GGA-PBEsol predicts that ordered Hg₀.₅Zn₀.₅S [R3m, #160] has an enthalpy of formation of -0.48 eV atom⁻¹.
GGA-PBEsol predicts that GaB₃As₃Bi [P3m1, #156] has an enthalpy of formation of 0.29 eV atom⁻¹.
SCAN gives PtPdNi₂Si₂ [P3m1, #156] an enthalpy of formation of -0.54 eV atom⁻¹.
MS0 gives CaPtSi3 [I4mm] (remark: doubtful: it includes the strain energy of another functional's geometry) an enthalpy of formation of -0.53 eV atom⁻¹.
GGA-PBEsol predicts that ZnAl₂Te₄ [P4/nbm, #125] has an enthalpy of formation of -0.13 eV atom⁻¹.
DFT-LDA predicts that Rb2SeBr4I2 [C2/m] (remark: doubtful: it includes the strain energy of another functional's geometry) has an enthalpy of formation of -1.15 eV atom⁻¹.
rVV10 gives HfTe2Se [P21/m] an enthalpy of formation of -0.69 eV atom⁻¹.
GGA-PBEsol predicts that Y₆AgAu₃In₂ [I4mm, #107] has an enthalpy of formation of -0.68 eV atom⁻¹.
DFT-LDA predicts that InAl₂P₂Sb [Cm, #8] (remark: doubtful: it includes the strain energy of another functional's geometry) has an enthalpy of formation of -0.33 eV atom⁻¹.
MS2 predicts that ScRhCu₂ [I4/mmm, #139] has an enthalpy of formation of -0.42 eV atom⁻¹.
GGA-PBEsol predicts that IrNi₂ZnB [P4/mmm, #123] has an enthalpy of formation of -0.17 eV atom⁻¹.
r²SCAN predicts that Cs₂GeP₂ [Ibam, #72] has an enthalpy of formation of -0.52 eV atom⁻¹.
GGA-PBEsol predicts that KLu₂FeO₆ [R3̄, #148] has an enthalpy of formation of -2.34 eV atom⁻¹.
DFT-LDA gives Ba2AuO3 [Immm] an enthalpy of formation of -2.27 eV atom⁻¹.
r2SCAN+SOC gives Hf2Zr3N4 [P-3m1] an enthalpy of formation of -1.73 eV atom⁻¹.
PET-OMat-S (machine-learned potential) gives ordered In₀.₂Ga₀.₄Al₀.₄P [I4̄m2, #119] an enthalpy of formation of -0.45 eV atom⁻¹.